formula & method & remark & work of separation W_sep [J/m2] \\
\hline
P6_3/mmc Ti2InN(10-10)/I-42m Cu2CdSnTe4(101) interface & r2SCAN+rVV10 & this method failed a lab check: work of separation & 1.36 \\